With DFT (r2SCAN), we obtain for the P(N)-Nᵢ complex in GaN (charge +1, C1 symmetry, local vibrational mode: the 2nd highest of 6 found about its light atoms) (remark: may lie within the host's longitudinal optical band) an isotope shift of the harmonic wavenumber (¹⁵N in place of ¹⁴N at the defect's N) of -1.7 cm-1.
Calculations on the Si(Y)-Va(O) complex in cubic Y₂O₃ (Ia-3, no. 206) (charge +3, C1 symmetry, local vibrational mode: the 4th highest of 4, mainly a stretch of O-Si) with DFT (r2SCAN) (remark: its lab check passed, but had no case like this) yield an isotope shift of the harmonic wavenumber (³⁰Si in place of ²⁸Si at the defect's Si) of -4.2 cm-1 and an isotope shift of the harmonic wavenumber (¹⁸O in place of ¹⁶O at an O 1.68 Å from the defect's Si) of -20.0 cm-1.